Simulation summary

## β-Si3N4(0001) with 6.0 × 10¹⁴ OH/cm² and 6.0 × 10¹⁴ NH/cm², etch step (*N)SiF3 + HF(g) + NH3(g) → *NH + NH3(g) + SiF4(g) (HF breaking the last Si-N back bond, with NH3 as the proton's relay; once the site has reacted with 2 HF), periodic slab with a lateral area of 1.50 nm²
r2SCAN+rVV10 results
remark: the surface is metastable, as it has a lower form
post-reaction outward dipole of the simulation cell minus that of the pre-reaction surface (any gas-phase product excluded): 0.48 e Å

## HCOOH on dried a-SiO2, free OH density 1.4 × 10¹⁴ cm⁻², with strained, exposed Si, intact molecule, surface coverage 0.69 nm^-2
ωB97M-V//r2SCAN+rVV10 results
remark: the same calculation in r2SCAN+rVV10 missed its lab check; one small patch, and a learned potential made the glass; the surface is metastable, as it has a lower form; at best metastable, as a reacted form is lower in r2SCAN+rVV10
Ead (negative values indicate attraction to the surface): -1.00 eV

## SiO2 on the polar faces of GaN, N atom (bonded to 1 Si at 1.89 Å and 3 Ga at 1.92 to 2.06 Å; 3.0 Å from the defect's centre; 0.3 Å into the GaN from the interface at the N face (000-1) of GaN) at interstitial H (charge +1; 2.5 Å into the GaN from the interface at the N face (000-1) of GaN) in a stack
HSE06 ΔSCF results
remark: atoms' shifts narrowly missed their lab check; one small model of the interface
change in the same atom's N 1s binding energy on introducing the defect: 0.74 eV

## isolated neutral Al–Rh atom pair, lowest-energy spin-unrestricted solution found
scalar-relativistic r2SCAN results
net unpaired electron count at an internuclear distance of 1.1 Å: 0.00
net unpaired electron count at an internuclear distance of 1.2 Å: 0.00
net unpaired electron count at an internuclear distance of 1.3 Å: 0.00
net unpaired electron count at an internuclear distance of 1.4 Å: 0.00
net unpaired electron count at an internuclear distance of 1.5 Å: 0.00
net unpaired electron count at an internuclear distance of 1.6 Å: 0.00

## orthorhombic Ni3Sb, top-surface normal (100), J ∥ [001], single crystal, p = 0, b > a setting
r2SCAN + a Boltzmann size-effect model results
remark: not checked against measurements; its bulk resistivity comes from a calculation that missed its lab check
resistivity of a 5 nm wide square wire at 295 K: 29.4 uOhm cm
resistivity of a 10 nm wide square wire at 295 K: 20.1 uOhm cm
resistivity of a 20 nm wide square wire at 295 K: 15.6 uOhm cm

## the gas-phase dissociative ionization e⁻ + AlH(NH2)2 → Al(NH2)2 + H⁺ + 2 e⁻
B2GP-PLYP-D3(BJ)//ωB97X-D3(BJ) results
remark: not checked against measurements
thermodynamic threshold (T = 0 K): 17.22 eV

## bare (110)-oriented tungsten surface, surface W atom (bonded to 10 W, and to C and Ru of the adsorbate; 0.1 Å above the adsorbate-free surface's top heavy atom) beside reacted tricarbonyl(1,3-cyclohexadiene)ruthenium (split into C8H8O2Ru (on W) and CO (on W)), surface coverage 0.88 nm⁻²
r2SCAN on r2SCAN+rVV10 geometries results
remark: other products may be lower
net Bader charge of the tungsten atom in the ground state: 0.41 e
Bader charge of W with the core hole (hole charge included): -0.20 e

## TiClBr + Cl⁺ + 2e⁻ channel in the electron ionization of gas-phase TiCl2Br
B2GP-PLYP-D3(BJ)//ωB97X-D3(BJ) results
remark: not checked against measurements
thermodynamic threshold (T = 0 K): 17.34 eV